Calculated properties

* gaseous Ge(SiH3), name: (silyl)germanium: binary-encounter-Bethe (BEB) theory on Hartree-Fock orbitals with an ωB97M-V threshold (remark: this method missed its lab check) peak electron-impact total ionization cross section (TICS) 9.23 Å²
* gaseous SiMe2(OSiMe3)2, name: octamethyltrisiloxane: binary-encounter-Bethe (BEB) theory on G0W0 levels//ωB97X-D3(BJ) (remark: this method missed its lab check) peak electron-impact total ionization cross section (TICS) 38.4 Å²
* alpha-aluminum oxide, vacancy-Ca pair ($\mathrm{V_{O}}$–$\mathrm{Ca_{Al}}$), charge +2, spin 1/2, about C1 symmetry, nucleus: Al with 6 O at 1.85 to 1.95 Å, 1.94 Å from the atom with the most spin: HSE (remark: the isotropic part lacks core polarization) isotropic ²⁷Al HFCC -16.2 MHz, axial part b of the aluminum-27 hyperfine interaction (A∥ = A$_{iso}$ + 2b) 1.06 MHz
* fluorinated rutile SnO2(110), with 9.3 F per nm², reaction Sn(NMe2)* + 3 F* → Sn vacancy + SnF3(NMe2)(g) at a top Sn atom (originally bonded to 5 O and 1 F), 1.29 nm² cell: HSE06-D3(BJ)//r2SCAN+rVV10 (remark: not checked against measurements; a ligand is more a radical than an anion; electrons also move or pair; its electronic state is in doubt; sensitive to the slab's thickness) energy required for desorption of the etch product 6.01 eV
* CuAu-I ordered InGaAs2 (P-4m2), Si on In's site next to a vacancy of In, In and Ga in alternate (001) planes (the real alloy is mostly random), charge -2, Cs symmetry, local vibrational mode: the highest of 3: RPBE at r2SCAN's lattice harmonic frequency calculated in the 64-atom host supercell with one k-point 366 1/cm
* (110) RuAl with 9.0 F nm⁻² on its terrace, etch step *RuF4 + *F → RuF5(g) (the Ru is an adatom, and takes F from the terrace), lateral cell area of 1.00 nm²: RPBE//r2SCAN+rVV10 (remark: not checked against measurements; includes a rearrangement of the surface; its electronic state is in doubt; other bonds change too; r2SCAN+rVV10's magnetism here may be an artefact; the initial surface has a lower form) energy of reaction to the adsorbed products, desorption energy not included -1.74 eV
* a Ga vacancy near the interface of SiO2 on the polar faces of GaN, 0.6 Å into the GaN from interface 1, the Ga face, (0001), of GaN against SiO2, at a site bonded to 3 N + 1 O: r²SCAN (remark: one site in one model; shallow levels aren't counted; includes a wider rearrangement of the stack) equilibrium charge state with E$_F$ = E$_{VBM}$ of GaN 3 e, stable charge q at the GaN conduction-band edge Fermi level position -2 e
* transfer of one hydrogen atom from N$_2$H$_4$* to the surface, leaving NH$_2$NH*, on Rh(111) initially covered with 1.9 Cp rings/nm², simulation cell of 1.57 nm² in the surface plane: RPBE//rev-vdW-DF2 intrinsic activation energy of the surface step, from the adsorbed reactant 1.05 eV, activation barrier for the back reaction starting from separately adsorbed products 1.10 eV
* (0001) surface of β-Si$_3$N$_4$ covered with NH$_2$ (6.0 nm⁻²) and NH (6.0 nm⁻²), reaction N-H* + BEt3 → N-BEt2* + C2H6 (first ligand exchange), periodic cell with a 1.50 nm² cross section: r2SCAN+rVV10 (remark: charges from the smooth valence density) transition-state Bader charge of the reacting nitrogen atom -1.87 e, transition-state Bader charge of the reacting hydrogen atom 0.31 e, transition-state Bader charge of the reacting boron atom 2.01 e, transition-state Bader charge of the reacting carbon atom -0.40 e
* cubic indium phosphide (F$\bar{4}$3m), substitutional Ga on the P site ($\mathrm{Ga_{P}}$), charge 0, spin 1, about C3v symmetry, nucleus: In with 4 P at 2.56 Å, 6.46 Å from the atom with the most spin, mean of 6 alike: PBEsol on HSE06 geometries (remark: the ground state is unsure) local spin population from Voronoi analysis 0.014 electrons
* amorphous Ga-Zn oxide (Ga:Zn = 1:5), O atom (bonded to 3 Ga; 2.72 Å from the defect) at an O vacancy (charge +2; the missing O was bonded to 2 Ga and 1 Zn; nearest metals Zn at 2.3 Å, Ga at 2.9 Å, Ga at 2.9 Å, Zn at 3.0 Å and Zn at 3.2 Å): r²SCAN (remark: such values missed their lab check; a learned potential made the glass; includes a lasting rearrangement of the glass) ¹⁷O quadrupolar coupling constant C_Q 5.61 MHz, asymmetry parameter of the nuclear quadrupole interaction 0.66
* Rh_i in amorphous ZrO$_2$, mean over the most stable site of each cell: PBEsol on r2SCAN geometries (remark: not checked against measurements; a learned potential made the glass) charge-state transition level (+1/+3) referenced to the VBM 1.67 eV, charge-state transition level (-1/+1) referenced to the VBM 2.49 eV